Calculated properties

We ran hybrid DFT (HSE06) on LaTaN3 (space group Pbam) and found that its computed band gap is 0.81 eV. When RbTaB2O6 (space group Pmn2_1) is calculated with hybrid DFT (HSE06), the computed band gap is 5.16 eV. We ran hybrid DFT (HSE06) on AgTaS2 (space group P6_3mc) and found that its computed band gap is 0.10 eV. When CaBi2Te4 (space group R-3m) is calculated with HSE06 with spin-orbit coupling, the computed band gap is 0.20 eV.